Computed values

formula & space group & system & theory & result \\
\hline
orthorhombic Zr2Sb & #62 & - & DFT-r2SCAN & volume 23 Å³/atom \\
Sc3RuGaAl2Ge2 & Amm2 & - & DFT-r2SCAN & states at the Fermi level per eV per atom of its element (Sc 3d) 0.41; states at the Fermi level per eV per atom of its element (Ru 4d) 0.20; states at the Fermi level per eV per atom of its element (Ga 4s) 0.014; states at the Fermi level per eV per atom of its element (Ga 4p) 0.11; states at the Fermi level per eV per atom of its element (Al 3p) 0.095; states at the Fermi level per eV per atom of its element (Ge 4s) 0.004 \\
triclinic C9H10ClF2NPd & #2 & - & r2SCAN+rVV10 & mean electron mass 9.20 m_e \\
monoclinic C13H13N3O & #7 & - & r2SCAN+rVV10 & mean Bader charge (C) 0.29 e; mean Bader charge (H) 0.12 e; mean Bader charge (O) -1.26 e; mean Bader charge (N) -1.34 e \\
rhombohedral Ti2Ir3Ga2 & #166 & - & DFT-r2SCAN & shear modulus 58.7 GPa; Young's modulus 161 GPa; Poisson ratio 0.37; density 12.3 g/cm³; hydrostatic bulk modulus 200 GPa; universal anisotropy index 1.7 \\
HfIr4Zn2Sn & P4/mmm & - & DFT-r2SCAN & absorption of a small sphere in water (400 to 700 nm) 12 μm²/μm³; absorption of a small sphere in water (700 to 1350 nm) 5.1 μm²/μm³ \\
cubic K3BiTe3 & #198 & - & r2SCAN shifted to the HSE06 gap with spin–orbit coupling & direct absorption at 589 nm 20 per μm; efficiency of an ideal solar cell 0.5 μm thick by direct absorption 25.8 % \\
hexagonal TaFe6P4 & #187 & - & DFT-r2SCAN & states at Fermi level with spin-orbit coupling 0.55 per eV per atom; cohesive energy with spin-orbit coupling 4.80 eV/atom \\
cubic Ba2MgOsO6 & #225 & - & DFT-r2SCAN & energy of formation -2.5 eV/atom \\
Ti4SnSe8 & R-3m & 119Sn Mössbauer spectrum & DFT-r2SCAN & isomer shift against CaSnO3 or SnO2 (Sn) 3.69 mm/s; quadrupole splitting (Sn) 0.27 mm/s; field gradient Vzz (Sn) -3.27 ×10²¹ V/m²; field gradient's asymmetry (Sn) 0.00 \\
orthorhombic NaEuSiO4 & #62 & - & DFT-r2SCAN & mean electron mass 18.00 m_e \\
C4H12F2Ga2N2O8P2 & P-1 & - & r2SCAN+rVV10 & electron mass within layers 0.62 m_e; electron density of states mass 0.73 m_e; effective density of conduction states at 300 K 1.6e+19 per cm³; distance to the next conduction band 1.36 eV; hole mass 8.2 m_e; hole mass within layers 5.5 m_e \\
rhombohedral Ca2Mg3Pd & #166 & - & DFT-r2SCAN & mean Bader charge (Ca) 1.25 e; mean Bader charge (Mg) 0.50 e; mean Bader charge (Pd) -4.00 e \\
Co2NiPdN & P4/mmm & - & DFT-r2SCAN & absorption of a small sphere in water (400 to 700 nm) 17 μm²/μm³; absorption of a small sphere in water (700 to 1350 nm) 4.9 μm²/μm³ \\
elpasolite Cs2NaYF6 & #225 & - & DFT-r2SCAN & bulk over shear modulus 1.83; longitudinal sound speed 3.86 km/s; transverse sound speed 2.17 km/s; mean sound speed 2.41 km/s; Debye temperature 272 K; minimum lattice thermal conductivity 0.65 W/(m K) \\
RbScHBP2O9 & P-1 & - & r2SCAN shifted to the HSE06 gap & onset of direct absorption at 1 per μm 7.21 eV; calculated onset above band gap 0.14 eV; onset of direct absorption at 10 per μm 7.32 eV; direct absorption at 589 nm 0.00 per μm; efficiency of an ideal solar cell 0.5 μm thick by direct absorption 0.0 % \\